A nearest-neighbor O_i–W_In pair in bixbyite In2O3 (charge +1, C1 symmetry, local vibrational mode: the highest of 5, mainly a stretch of W-O) was studied in r²SCAN (remark: its lab check passed, but had no case like this), where its change in harmonic vibrational frequency upon ¹⁸O labeling of the ¹⁶O atom of the defect equals -24.6 cm⁻¹ and its ν_harm(¹⁸O) − ν_harm(¹⁶O) for substitution of one oxygen atom 2.39 Å from the O of the defect equals -8.8 cm⁻¹.
Within r²SCAN, a nearest-neighbor V_O–Si_La pair in A-type La2O3 (charge +3, at a 4-fold site of O, 6-fold site of O and a 4-fold site of O, C1 symmetry, local vibrational mode: the 4th highest of 4) (remark: its lab check passed, but had no case like this) is found to have a Δω_harm (²⁸Si→³⁰Si at defect Si) of -8.5 cm⁻¹.